Simulation summary

formula, system, theory, remark, result
iodine-doped 2H-MoTe2 (P63/mmc) at a doping level of 5.4×10²⁰ atoms/cm³ (2.08% Te-site substitution), "layered bulk, neutral dopants in a periodic supercell, undoped r2SCAN+rVV10 lattice parameters, without SOC", TASK on r²SCAN+rVV10 geometries, not checked against measurements, number of conduction electrons per impurity atom 1
non-polar orthorhombic (Pbcn) HfO2 with Mg on 6.25% of the cation sites and Nb on 12.5% of the cation sites, "stress-free, one quasi-random Hf26Nb4Mg2O64 cell", r²SCAN+rVV10, -, average QTAIM atomic charge of Nb 2.90 e; average QTAIM atomic charge of Hf 2.73 e; average QTAIM atomic charge of Mg 1.77 e; average QTAIM atomic charge of O -1.35 e
"amino-functionalized (001) facet of monoclinic-phase HfO2, carrying 3.8 NH2 bridges and 3.8 OH bridges per nm²", "surface Hf atom (bonded to 6 O; 1.7 Å below the adsorbate-free surface's top heavy atom) beside intact adsorbed O3, surface coverage 0.95 nm⁻²", PBEsol ΔSCF on r²SCAN+rVV10 geometries, "its lab check passed, but had no case like this; the surface is metastable, as it has a lower form; its calibration, in a metal, may not carry over; at best metastable, as a reacted form is lower; a bond of the surface opens; less sure for a transition metal in a compound", binding energy Eb of the hafnium 4f7/2 level with respect to the vacuum level of the surface without adsorbates (calibrated to one measured line) 20.42 eV
α-aluminum(III) oxide, "fluorine-germanium pair (F_O–Ge_Al), charge -1, spin 1/2, about C1 symmetry, nucleus: Ge with 2 O at 1.94 to 1.95 Å, part of the defect and with the most spin", HSE06, this charge is never the stable one; the isotropic part lacks core polarization, "⁷³Ge hyperfine principal value A1 (ordered by increasing magnitude) 38.5 MHz; principal HFCC A(⁷³Ge), intermediate in magnitude 40.7 MHz; principal component of A(⁷³Ge) with the largest absolute value -94.9 MHz"